Computed values

NbW2TiO8 (#47)
functional: DFT (r2SCAN)
E_form: -2.5 eV/atom

Zn3CdS3Se (#160), +3% biaxial strain in (0001), no Poisson relaxation
functional: HSE06@PBE
computed direct band gap: 2.221 eV